Computed values

amorphous SiO2 with 4.1 OH per nm², reaction O-H* + HfCl4 → O-HfCl3* + HCl, 1.45 nm² cell, gas at 10 Pa
functional: transition-state theory on HSE06-D3(BJ)//r2SCAN+rVV10
remark: not checked against measurements; one patch of a glass that a learned potential made; the slab has a lower form
Ea for desorption of the gaseous product (Arrhenius, 250 °C): 0.35 eV
250 °C desorption rate constant of the gaseous product, as log10(k/s⁻¹): 12.2

β-Si3N4(0001) with 6.0 OH and 6.0 NH per nm², reaction O-H* + HfCp2Cl2 → O-Hf(C5H5)2Cl* + HCl (HfCp2Cl2 = dichlorobis(cyclopentadienyl)hafnium), 1.50 nm² cell, gas at 10 Pa
functional: transition-state theory on ωB97M-V//r2SCAN+rVV10
remark: not checked against measurements; the slab has a lower form
Ea for desorption of the gaseous product (Arrhenius, 250 °C): 0.25 eV
250 °C desorption rate constant of the gaseous product, as log10(k/s⁻¹): 12.7

amorphous HfO2 surface bearing 6.7 OH groups per nm², reaction [C4H10O3P]H* + Hf(NEtMe)4 → [C4H10O3P]Hf(NEtMe)3* + HNEtMe (Hf(NEtMe)4 = tetrakis(ethylmethylamido)hafnium) at a full inhibitor layer of butylphosphonic acid (bound by BuPO3H2 + OH* → PC4H10O3* + H2O; 3.3 per nm²), A = 1.19 nm², P = 10 Pa
functional: transition-state theory on HSE06-D3(BJ)//r2SCAN+rVV10
remark: not checked against measurements; one patch of a glass that a learned potential made; with estimated vibrations
Ea for desorption of the gaseous product (Arrhenius, 250 °C): 0.43 eV
250 °C desorption rate constant of the gaseous product, as log10(k/s⁻¹): 12.3